Relaxed structures from a DFT study of these cases:
- C on O's site with added H near the interface of amorphous Al2O3 on amorphous InGaZn4O7
- C on O's site near the interface of amorphous Al2O3 on amorphous InGaZn4O7

They can include metastable forms and reference structures, such as a clean host or a free molecule. Learned potentials proposed many of the starting structures, and made any amorphous part.

A periodic cell (Al52CGa11HIn11O154Zn44, charge +3), relaxed in HSE06:
274
Lattice="11 0 0 0 11 0 0 0 25.5228" pbc="T T T"
Al 3.636 1.329 0.004
Zn 3.579 4.274 0.081
Zn 2.472 6.797 0.075
Zn 0.575 1.318 0.158
O 5.499 3.756 0.158
O 8.624 7.801 0.234
Al 10.709 4.581 0.294
Zn 5.127 8.676 0.399
Ga 6.676 0.508 0.498
Zn 10.593 7.887 0.453
O 7.047 9.744 0.593
In 7.635 5.88 0.677
O 3.217 8.767 0.723
Zn 8.651 2.331 1.374
O 3.025 5.59 1.398
O 6.041 7.242 1.454
O 3.933 1.888 1.669
O 10.454 1.566 1.816
O 7.785 3.992 2.037
O 6.904 1.362 2.114
O 10.873 4.477 2.081
O 0.799 7.625 2.135
In 5.755 3.172 2.232
In 7.75 8.482 2.155
Zn 4.474 6.534 2.336
Zn 1.346 5.752 2.449
Zn 2.322 8.869 2.49
O 8.648 6.601 2.588
Zn 10.627 10.918 2.777
Ga 3.049 0.963 2.991
O 1.662 10.687 2.984
Zn 0.352 2.822 3.131
O 9.505 9.37 3.077
O 4.899 4.856 3.241
Zn 10.461 7.688 3.542
In 8.963 4.812 3.602
O 3.772 7.933 3.561
O 6.954 9.631 3.689
O 4.405 0.023 3.806
O 2.181 2.413 3.845
Zn 6.376 0.651 3.865
Zn 5.173 9.094 4.299
O 5.55 2.501 4.377
O 1.935 5.473 4.372
In 3.445 3.909 4.536
O 10.261 3.46 4.673
Zn 5.843 5.703 4.712
Ga 8.636 9.992 4.714
O 10.275 0.2 4.822
O 0.942 8.461 4.87
O 9.93 6.389 5.022
Zn 2.573 7.297 4.971
Zn 1.114 10.403 4.951
O 7.606 4.963 5.255
O 6.461 7.368 5.399
O 7.627 0.357 5.518
Zn 4.274 0.596 5.653
In 0.386 4.911 5.712
Ga 8.2 6.829 5.881
Zn 9.338 1.494 5.997
O 4.641 4.687 5.995
O 8.947 8.712 6.041
O 2.398 0.268 6.148
In 6.438 3.266 6.151
O 4.925 9.71 6.193
Zn 1.334 1.734 6.632
In 10.878 8.1 6.61
O 1.75 3.6 6.694
O 3.176 7.672 6.766
Zn 5.195 7.88 6.835
Zn 6.476 10.675 6.992
O 5.341 1.436 7.061
O 8.191 2.542 7.152
Zn 2.92 9.614 7.28
O 0.524 6.242 7.38
O 10.694 1.514 7.59
O 8.662 6.769 7.715
O 0.922 9.408 7.802
Zn 4.576 5.101 7.897
O 6.174 4.082 8.164
Zn 2.263 6.837 8.229
O 5.518 6.768 8.349
Zn 4.108 1.311 8.522
Zn 9.681 2.911 8.568
Ga 1.861 3.753 8.552
O 6.698 9.601 8.631
Zn 0.123 10.951 8.643
Zn 6.989 2.44 8.73
Zn 7.216 5.666 8.805
Zn 10.174 5.748 8.867
In 8.496 8.515 8.901
O 3.862 10.298 8.948
O 2.998 5.114 9.021
O 2.544 2.166 9.151
O 0.268 4.06 9.383
O 8.697 4.504 9.395
O 9.449 10.218 9.587
Zn 5.819 8.062 9.695
O 5.617 1.661 9.91
O 2.431 7.662 9.947
O 8.461 2.084 10.121
O 10.43 7.192 10.159
Zn 5.431 10.682 10.211
O 7.531 7.232 10.253
O 1.052 0.109 10.403
In 2.554 9.662 10.477
Ga 8.356 0.339 10.655
Zn 3.332 5.352 10.995
Ga 8.366 3.776 11.11
Ga 1.025 7.243 11.071
In 2.198 1.731 11.216
Ga 5.404 2.753 11.335
Zn 10.607 9.937 11.311
O 6.94 10.441 11.347
Zn 0.234 4.398 11.381
O 3.788 0.064 11.54
O 6.563 4.187 11.454
O 4.98 7.807 11.498
O 3.717 3.437 11.557
Zn 8.931 7.015 11.597
C 4.603 6.686 11.812
O 9.456 5.066 11.934
O 1.119 8.852 11.947
O 0.45 2.592 12.008
O 1.528 5.725 12.04
O 9.422 0.267 12.181
O 9.34 8.683 12.503
H 5.027 6.39 12.842
Ga 10.018 1.813 12.914
O 8.424 2.771 12.934
Zn 6.804 5.328 13.005
Zn 7.853 9.797 12.956
O 5.53 1.787 13.101
Al 4.145 0.505 13.206
O 2.855 1.68 13.425
Zn 4.056 3.334 13.633
Zn 10.926 8.688 13.617
O 8.033 6.457 13.82
Zn 9.684 5.403 13.904
O 2.671 7.453 14.035
Ga 7.043 2.48 14.138
Al 1.626 5.88 14.12
Zn 1.352 2.642 14.198
O 0.272 4.332 14.316
O 0.053 6.896 14.264
O 4.108 10.112 14.265
O 6.221 4.139 14.404
O 3.041 4.73 14.351
O 10.826 1.451 14.464
O 5.886 7.988 14.571
O 1.08 9.877 14.626
O 7.047 10.345 14.604
Al 2.652 9.095 14.756
Zn 4.305 6.964 14.879
Al 7.472 7.39 15.258
Al 5.54 9.62 15.363
Al 0.189 0.135 15.516
O 7.674 1.757 15.714
Al 7.926 0.035 15.947
O 9.584 10.455 15.933
O 9.064 7.867 16.009
O 1.871 3.103 16.084
O 4.694 3.162 16.141
O 1.401 5.774 16.102
Al 10.864 6.877 16.055
Al 0.31 4.271 16.16
Al 3.185 4.273 16.18
Al 6.009 4.603 16.161
O 4.418 5.685 16.297
O 9.871 5.443 16.424
O 6.93 6.206 16.45
O 3.211 8.721 16.372
O 5.286 0.066 16.597
O 6.487 8.851 16.819
O 0.869 0.518 16.996
O 7.446 3.927 17.046
O 0.382 8.305 17.022
Al 9.789 9.089 17.028
Al 4.745 1.697 17.157
O 10.759 3.084 17.289
Al 1.421 2.066 17.522
Al 8.467 5.303 17.537
Al 7.714 2.226 17.557
O 7.652 0.131 17.737
Al 2.037 8.702 17.694
O 3.196 1.495 17.911
Al 3.659 6.165 17.883
O 3.122 4.521 18.032
Al 6.507 7.452 18.014
Al 6.07 10.225 18.062
O 6.053 2.257 18.279
O 2.504 7.239 18.564
O 5.158 6.487 18.678
O 7.849 6.556 18.695
O 9.465 9.469 18.704
O 9.013 1.901 18.764
O 2.201 10.011 18.828
Al 10.364 3.145 19.044
O 9.236 4.55 19.04
Al 3.273 0.351 19.244
O 1.277 2.785 19.171
O 6.02 8.81 19.178
Al 9.043 0.188 19.268
O 5.05 0.101 19.353
Al 2.544 4.019 19.659
Al 5.751 3.051 19.805
O 1.183 5.291 20.016
O 6.535 4.597 20.132
Al 9.999 8.463 20.067
O 3.993 3.011 20.215
Al 8.316 5.553 20.183
O 0.727 8.394 20.15
O 10.678 0.272 20.277
Al 5.313 5.841 20.32
Al 1.989 6.982 20.307
Al 1.178 10.125 20.419
O 9.485 6.904 20.52
O 7.792 10.927 20.527
Al 5.05 8.593 20.642
O 3.633 5.51 20.666
O 2.457 0.358 20.809
Al 6.108 0.306 20.875
O 10.488 3.087 20.93
O 3.32 8.286 20.965
O 5.976 2.023 21.213
O 5.894 7.151 21.319
Al 0.537 4.431 21.401
O 9.421 9.152 21.593
Al 10.764 1.484 21.652
O 5.333 9.95 21.689
Al 4.362 2.565 21.933
O 2.138 3.81 22.02
O 8.351 5.547 22.038
O 1.828 6.609 22.114
Al 9.022 7.305 22.203
Al 8.44 10.522 22.212
O 0.934 10.048 22.364
O 9.259 1.159 22.515
Al 3.273 5.318 22.52
Al 2.354 0.287 22.582
Al 2.967 8.057 22.728
O 3.986 1.094 22.807
O 4.731 4.063 22.844
O 1.091 1.614 22.902
O 6.873 0.297 23.009
O 10.769 4.849 22.957
O 7.664 7.865 23.127
O 4.194 6.822 23.207
Al 5.981 7.217 23.192
Al 8.949 4.588 23.346
O 10.429 7.519 23.279
O 7.562 3.381 23.418
Al 10.645 9.312 23.419
Al 5.092 10.532 23.407
Al 7.916 1.661 23.542
O 3.265 9.817 23.476
Al 0.778 6.366 23.622
Al 1.636 3.253 23.733
O 9.003 9.96 23.873
Al 6.053 4.193 24.045
O 2.3 5.09 24.101
O 5.773 8.87 24.119
O 1.895 7.879 24.164
O 6.498 5.857 24.315
Al 7.764 8.904 24.585
O 2.998 2.697 24.715
Al 2.133 9.547 24.994
O 5.07 0.383 25.105
O 0.386 3.146 25.058
O 9.089 4.763 25.119
O 0.318 9.55 25.116
O 8.043 1.474 25.266
O 0.394 6.144 25.414
O 2.202 0.293 25.508

A periodic cell (Al52CGa11HIn11O154Zn44, charge +3), relaxed in HSE06:
274
Lattice="11 0 0 0 11 0 0 0 25.5228" pbc="T T T"
Al 3.632 1.326 0.015
Zn 3.574 4.27 0.08
Zn 2.465 6.795 0.076
Zn 0.578 1.323 0.157
O 5.493 3.743 0.161
O 8.632 7.802 0.234
Al 10.707 4.58 0.288
Zn 5.132 8.668 0.398
Ga 6.675 0.504 0.493
Zn 10.598 7.888 0.468
O 7.046 9.74 0.585
In 7.638 5.877 0.681
O 3.221 8.762 0.72
Zn 8.656 2.318 1.379
O 3.033 5.589 1.394
O 6.048 7.236 1.454
O 3.932 1.878 1.683
O 10.464 1.561 1.818
O 7.794 3.984 2.042
O 6.907 1.351 2.112
O 10.888 4.47 2.073
O 0.811 7.616 2.138
In 7.763 8.48 2.148
In 5.765 3.165 2.239
Zn 4.486 6.521 2.344
Zn 1.358 5.742 2.456
Zn 2.344 8.85 2.496
O 8.654 6.596 2.588
Zn 10.66 10.915 2.779
Ga 3.067 0.945 3.013
O 1.683 10.667 2.993
Zn 0.365 2.817 3.127
O 9.527 9.371 3.057
O 4.905 4.843 3.251
Zn 10.471 7.681 3.549
In 8.971 4.807 3.61
O 3.792 7.922 3.571
O 6.971 9.625 3.683
O 4.422 0.007 3.83
Zn 6.385 0.641 3.872
O 2.187 2.387 3.876
Zn 5.21 9.061 4.329
O 5.585 2.492 4.381
O 1.958 5.46 4.374
In 3.459 3.889 4.553
O 10.283 3.453 4.668
Zn 5.857 5.68 4.729
Ga 8.656 9.985 4.692
O 10.313 0.187 4.832
O 0.961 8.424 4.879
O 9.945 6.366 5.019
Zn 2.603 7.281 4.988
Zn 1.143 10.356 4.955
O 7.623 4.954 5.271
O 6.464 7.352 5.412
O 7.655 0.339 5.522
Zn 4.301 0.553 5.685
In 0.402 4.902 5.705
Ga 8.213 6.834 5.891
Zn 9.357 1.446 6.031
O 4.662 4.662 6.006
O 8.972 8.686 5.978
O 2.417 0.227 6.161
In 6.47 3.233 6.163
O 4.976 9.69 6.22
Zn 1.32 1.71 6.521
In 10.874 8.076 6.614
O 1.776 3.564 6.662
O 3.216 7.655 6.782
Zn 5.237 7.874 6.885
Zn 6.534 10.643 7.023
O 5.371 1.406 7.074
O 8.227 2.512 7.173
Zn 2.94 9.59 7.319
O 0.549 6.22 7.378
O 10.752 1.496 7.607
O 8.708 6.803 7.725
O 0.944 9.358 7.812
Zn 4.632 5.1 7.899
O 6.223 4.073 8.156
Zn 2.273 6.833 8.227
O 5.57 6.755 8.39
Zn 4.148 1.278 8.546
Ga 1.886 3.695 8.51
Zn 9.722 2.892 8.586
O 6.792 9.576 8.669
Zn 0.215 10.932 8.661
Zn 7.039 2.45 8.766
Zn 7.269 5.655 8.808
Zn 10.207 5.743 8.873
O 3.022 5.082 8.973
In 8.608 8.489 9.032
O 3.914 10.258 8.978
O 2.621 2.179 9.209
O 0.326 4.055 9.38
O 8.75 4.502 9.387
O 9.531 10.244 9.627
Zn 5.924 8.024 9.758
O 5.653 1.657 9.918
O 2.472 7.574 9.985
O 10.421 7.238 10.132
O 8.518 2.109 10.151
Zn 5.527 10.668 10.194
O 7.594 7.178 10.313
O 1.168 0.048 10.414
In 2.693 9.585 10.568
Ga 8.432 0.367 10.676
Zn 3.087 5.159 10.913
Ga 8.396 3.832 11.139
Ga 1 7.261 11.057
In 2.258 1.686 11.245
Ga 5.47 2.769 11.338
O 6.611 4.19 11.43
Zn 0.26 4.371 11.373
O 4.867 8 11.409
Zn 10.697 9.988 11.351
O 7.017 10.464 11.362
O 3.859 0.086 11.56
O 3.807 3.518 11.602
Zn 8.921 7.01 11.726
O 9.546 5.093 11.908
O 0.522 2.584 12.015
O 1.563 5.739 12.014
O 1.175 8.834 11.978
O 9.488 0.307 12.22
C 4.937 7.079 12.255
O 9.391 8.721 12.507
Zn 6.393 5.718 12.767
Ga 10.068 1.864 12.949
H 4.022 7.087 12.868
O 8.502 2.854 12.962
Zn 7.936 9.867 12.978
O 5.605 1.812 13.091
Al 4.216 0.554 13.22
O 2.933 1.738 13.421
Zn 10.955 8.683 13.643
Zn 4.175 3.434 13.685
O 7.967 6.426 13.729
Zn 9.598 5.342 13.895
Ga 7.07 2.631 14.108
O 2.59 7.481 14.143
Zn 1.428 2.7 14.186
Al 1.581 5.886 14.192
O 0.234 4.334 14.316
O 6.146 4.255 14.312
O -0.001 6.879 14.254
O 4.101 10.142 14.265
O 2.963 4.709 14.377
O 10.877 1.518 14.498
O 5.832 7.994 14.556
O 1.063 9.934 14.627
O 7.05 10.345 14.601
Al 2.624 9.162 14.765
Zn 4.21 7.125 15.129
Al 7.452 7.356 15.178
Al 5.541 9.653 15.353
Al 0.174 0.18 15.533
O 7.661 1.813 15.678
Al 7.916 0.094 15.915
O 9.565 10.484 15.901
Al 10.797 6.874 16.043
O 9.018 7.882 15.974
O 1.832 3.104 16.111
O 4.667 3.18 16.103
Al 5.97 4.644 16.103
O 1.334 5.771 16.127
Al 0.258 4.258 16.156
Al 3.142 4.271 16.2
O 4.365 5.685 16.342
O 9.806 5.437 16.399
O 6.886 6.237 16.422
O 3.197 8.748 16.378
O 5.269 0.103 16.574
O 6.396 8.868 16.819
O 0.82 0.517 17.04
O 7.393 3.953 17.008
O 0.344 8.309 16.997
Al 9.753 9.109 16.992
Al 4.716 1.721 17.137
O 10.719 3.086 17.301
Al 1.386 2.07 17.542
Al 7.681 2.255 17.535
Al 8.419 5.311 17.525
O 7.629 0.149 17.701
Al 1.999 8.691 17.693
O 3.172 1.502 17.903
Al 3.639 6.123 17.957
Al 6.479 7.475 18.004
Al 6.044 10.242 18.045
O 3.1 4.486 18.062
O 6.023 2.278 18.262
O 2.472 7.229 18.558
O 5.141 6.513 18.702
O 7.818 6.567 18.678
O 9.438 9.48 18.675
O 8.968 1.917 18.759
O 2.185 10.004 18.82
Al 10.323 3.152 19.049
O 9.193 4.553 19.023
Al 9.021 0.2 19.25
Al 3.254 0.35 19.231
O 1.24 2.779 19.19
O 6.029 8.833 19.185
O 5.03 0.111 19.339
Al 2.515 3.998 19.697
Al 5.729 3.053 19.798
O 1.159 5.297 20.018
Al 9.966 8.467 20.039
O 6.516 4.599 20.128
O 0.699 8.401 20.134
O 3.976 2.996 20.227
Al 8.291 5.562 20.173
O 10.656 0.281 20.265
Al 5.305 5.846 20.335
Al 1.954 6.992 20.306
Al 1.153 10.131 20.409
O 9.47 6.902 20.5
O 7.778 10.938 20.514
Al 5.043 8.595 20.636
O 3.624 5.502 20.661
O 2.44 0.354 20.798
Al 6.093 0.305 20.856
O 10.449 3.101 20.934
O 3.31 8.281 20.957
O 5.975 2.022 21.203
O 5.89 7.158 21.325
Al 0.502 4.444 21.401
Al 10.75 1.492 21.643
O 9.38 9.146 21.563
O 5.321 9.956 21.682
Al 4.372 2.554 21.936
O 2.11 3.82 22.003
O 8.335 5.553 22.028
O 1.817 6.615 22.11
Al 9.012 7.315 22.188
Al 8.43 10.526 22.199
O 0.915 10.052 22.354
O 9.25 1.159 22.51
Al 3.259 5.317 22.515
Al 2.344 0.284 22.571
Al 2.962 8.055 22.724
O 3.977 1.089 22.802
O 4.72 4.057 22.846
O 1.084 1.617 22.888
O 6.867 0.296 23.011
O 10.748 4.865 22.957
O 7.661 7.854 23.137
O 4.186 6.816 23.201
Al 5.974 7.215 23.197
Al 8.931 4.598 23.343
O 10.424 7.53 23.261
O 7.551 3.382 23.418
Al 10.645 9.315 23.428
Al 5.087 10.532 23.403
Al 7.911 1.662 23.541
O 3.252 9.816 23.469
Al 0.766 6.373 23.619
Al 1.631 3.25 23.725
O 9.002 9.958 23.859
Al 6.043 4.189 24.05
O 2.29 5.082 24.093
O 5.762 8.869 24.112
O 1.892 7.877 24.163
O 6.488 5.853 24.319
Al 7.769 8.902 24.582
O 2.989 2.69 24.718
O 0.377 3.145 25.046
Al 2.135 9.545 24.996
O 5.065 0.384 25.103
O 9.084 4.764 25.117
O 0.319 9.548 25.119
O 8.044 1.472 25.265
O 0.388 6.146 25.408
O 2.2 0.289 25.512

A periodic cell (Al52CGa11HIn11O154Zn44, charge +2, net moment 1 μB), relaxed in HSE06:
274
Lattice="11 0 0 0 11 0 0 0 25.5228" pbc="T T T"
Al 3.639 1.359 0.016
Zn 3.593 4.404 0.039
O 5.541 3.91 0.149
Zn 0.569 1.352 0.164
O 8.571 7.766 0.163
Al 10.7 4.599 0.33
Zn 2.255 6.981 0.352
Zn 10.525 7.916 0.41
Zn 5.102 8.649 0.361
Ga 6.656 0.502 0.493
In 7.581 5.833 0.649
O 7.01 9.734 0.567
O 3.213 8.85 0.763
Zn 8.625 2.31 1.385
O 3 5.618 1.419
O 6.02 7.21 1.406
O 3.976 1.871 1.675
O 10.434 1.563 1.798
O 7.776 3.989 2.034
O 6.883 1.364 2.096
O 10.866 4.489 2.112
O 0.873 7.611 2.084
In 7.744 8.455 2.103
In 5.738 3.199 2.235
Zn 4.472 6.529 2.356
O 8.664 6.597 2.548
Zn 1.363 5.707 2.552
Zn 2.374 8.898 2.589
Zn 10.672 10.905 2.75
Ga 3.058 0.968 3.008
O 9.529 9.355 2.957
O 1.667 10.691 3.011
Zn 0.322 2.797 3.139
O 4.884 4.873 3.274
Zn 10.483 7.683 3.502
In 8.928 4.822 3.615
O 3.793 7.909 3.607
O 6.955 9.584 3.636
O 4.38 0.012 3.834
Zn 6.298 0.636 3.833
O 2.168 2.435 3.774
O 5.532 2.532 4.335
O 1.943 5.455 4.433
Zn 5.28 8.939 4.42
In 3.439 3.858 4.561
Ga 8.638 10.002 4.6
O 10.186 3.401 4.664
O 10.267 0.165 4.771
Zn 5.754 5.717 4.807
O 0.934 8.399 4.849
O 9.942 6.335 5.013
Zn 1.062 10.356 5.019
Zn 2.61 7.295 5.055
O 7.571 5.007 5.265
O 7.654 0.416 5.358
O 6.349 7.366 5.536
Zn 4.204 0.448 5.714
In 0.362 4.824 5.71
O 8.91 8.651 5.837
Zn 9.376 1.519 5.94
Ga 8.129 6.86 5.868
O 4.605 4.642 6.034
In 6.415 3.213 6.138
O 2.351 0.16 6.225
O 5.031 9.716 6.19
In 10.766 7.96 6.551
O 1.704 3.52 6.665
O 3.218 7.679 6.845
Zn 6.579 10.784 6.872
O 5.321 1.436 7.019
Zn 1.408 1.602 6.991
O 8.15 2.465 7.144
Zn 5.274 8.082 7.186
O 0.504 6.143 7.4
Zn 2.729 9.536 7.448
O 10.617 1.412 7.643
O 8.669 6.849 7.718
O 0.744 9.316 7.693
Zn 4.608 5.096 7.916
O 6.182 4.013 8.144
Zn 2.248 6.763 8.22
O 6.722 9.66 8.431
Zn 4.145 1.134 8.541
Ga 1.864 3.756 8.503
O 5.583 6.715 8.497
Zn 9.604 2.837 8.567
Zn 6.877 2.318 8.738
Zn 7.269 5.602 8.665
Zn 10.975 10.773 8.66
O 2.455 2.041 8.889
Zn 10.19 5.717 8.915
O 3.028 5.044 9.047
In 8.281 8.509 9.041
O 3.816 10.242 8.962
O 0.294 3.975 9.414
O 8.689 4.496 9.39
O 9.412 10.121 9.724
O 5.599 1.357 9.908
O 2.425 7.64 9.882
O 8.389 2.081 10.106
Zn 5.664 10.157 10.052
O 10.5 7.04 10.296
O 1.101 10.879 10.307
Zn 5.571 7.062 10.407
O 7.557 7.173 10.424
In 2.809 9.547 10.68
Ga 8.452 0.381 10.803
In 2.031 1.607 10.966
Zn 3.523 4.99 11.049
Ga 8.31 3.745 11.102
Ga 1.133 7.2 11.062
O 6.269 3.984 11.236
O 4.745 8.616 11.219
Ga 5.197 2.329 11.368
Zn 0.331 4.404 11.358
Zn 10.704 9.929 11.425
O 7.05 10.43 11.422
O 3.526 3.047 11.482
C 5.524 5.175 11.559
Zn 9.019 6.993 11.681
O 3.455 0.239 11.858
O 9.512 4.961 11.889
O 0.654 2.658 12.146
O 1.765 5.709 12.059
O 1.221 8.748 12.055
O 9.671 0.43 12.174
O 9.447 8.677 12.648
O 8.363 2.701 12.822
Zn 4.818 8.204 13.039
Zn 7.827 9.668 13.021
Ga 10.121 1.984 13.098
Zn 6.583 5.642 13.118
O 5.561 1.686 13.15
Al 4.067 0.529 13.454
Zn 0.06 8.562 13.688
Zn 9.713 5.288 13.833
O 8.143 6.361 13.826
Al 2.013 6.038 13.96
O 3.208 7.422 13.975
Ga 7.103 2.438 14.12
Zn 1.542 2.647 14.112
Zn 4.327 3.248 14.138
O 0.279 6.663 14.244
O 6.398 8.364 14.166
O 2.743 4.421 14.274
O 4.268 9.949 14.347
O 0.175 1.196 14.352
O 3.181 1.652 14.374
O 10.49 3.676 14.405
O 6.23 4.102 14.399
O 7.247 10.697 14.61
O 1.305 9.597 14.827
Al 2.893 8.869 14.995
Al 7.619 7.422 15.15
H 4.234 6.364 15.227
Al 5.855 9.826 15.31
Al 0.402 10.981 15.52
O 7.828 1.927 15.753
O 9.745 10.4 15.937
Al 8.19 0.223 15.981
O 4.333 5.742 15.966
O 1.857 6.029 16.011
O 9.136 7.777 15.986
Al 10.738 3.729 16.122
Al 6.004 4.727 16.122
Al 0.203 6.731 16.085
O 4.63 3.324 16.217
Al 2.854 4.424 16.163
O 6.7 6.41 16.231
O 1.471 3.227 16.259
O 5.361 0.171 16.576
O 10.175 5.389 16.613
O 3.233 8.373 16.636
O 6.539 8.935 16.705
O 0.94 0.514 17.023
O 7.492 4.183 17.011
Al 9.8 9.001 17.026
Al 4.861 1.808 17.14
O 0.398 8.225 17.081
O 9.862 2.838 17.287
Al 1.622 1.97 17.546
Al 3.462 6.507 17.486
Al 7.989 2.515 17.566
Al 8.664 5.352 17.621
O 7.789 0.116 17.729
Al 6.43 7.466 17.822
O 3.305 1.542 17.938
O 3.084 4.749 17.911
Al 1.951 8.688 17.883
Al 6.152 10.295 18.02
O 6.191 2.383 18.203
O 5.029 6.521 18.41
O 7.802 6.591 18.551
O 2.408 7.218 18.669
O 9.502 9.483 18.692
O 1.123 2.947 18.92
O 2.272 10.076 18.857
O 5.932 8.826 19.04
O 8.789 1.95 19.164
Al 10.231 3.08 19.153
O 9.241 4.607 19.157
O 5.148 0.184 19.339
Al 8.984 0.191 19.29
Al 3.382 0.38 19.286
Al 2.535 4.196 19.498
Al 5.774 3.114 19.741
O 3.969 3.119 20.088
O 6.481 4.713 20.056
O 1.159 5.296 20.073
Al 5.209 5.939 20.086
O 0.748 8.45 20.138
Al 10.021 8.55 20.087
Al 8.2 5.65 20.18
O 10.702 0.288 20.26
Al 2.028 6.972 20.367
Al 1.211 10.177 20.441
O 9.317 7.053 20.463
O 3.585 5.586 20.625
Al 5.038 8.661 20.574
O 7.771 10.803 20.556
O 2.47 0.457 20.802
Al 6.141 0.375 20.927
O 10.582 3.032 20.965
O 3.315 8.345 20.981
O 5.921 2.102 21.166
O 5.871 7.18 21.168
Al 0.607 4.372 21.439
Al 10.776 1.434 21.698
O 9.558 9.224 21.663
O 5.295 10 21.653
Al 4.256 2.658 21.853
O 2.229 3.765 22.04
O 8.406 5.573 22.028
O 1.849 6.643 22.143
Al 9.045 7.319 22.198
Al 8.423 10.495 22.238
O 0.959 10.115 22.358
O 9.25 1.137 22.52
Al 3.308 5.348 22.514
Al 2.37 0.345 22.598
O 3.981 1.166 22.773
O 4.737 4.108 22.806
Al 2.997 8.082 22.755
O 6.844 0.345 22.948
O 1.091 1.639 22.954
O 10.811 4.83 22.963
O 7.645 7.969 22.989
O 4.233 6.842 23.146
Al 5.994 7.237 23.076
Al 8.979 4.599 23.342
O 10.456 7.513 23.27
O 7.578 3.402 23.383
Al 10.63 9.332 23.373
Al 5.071 10.569 23.385
Al 7.907 1.681 23.529
O 3.268 9.86 23.479
Al 0.833 6.369 23.656
Al 1.67 3.289 23.779
O 8.971 9.965 23.902
Al 6.065 4.239 23.988
O 2.299 5.107 24.082
O 5.766 8.882 24.077
O 6.561 5.9 24.194
O 1.951 7.884 24.211
Al 7.712 8.899 24.552
O 3.044 2.754 24.751
Al 2.131 9.585 24.999
O 5.064 0.415 25.069
O 0.416 3.184 25.096
O 9.091 4.754 25.117
O 0.312 9.555 25.078
O 8.009 1.484 25.248
O 0.359 6.165 25.417
O 2.192 0.335 25.486
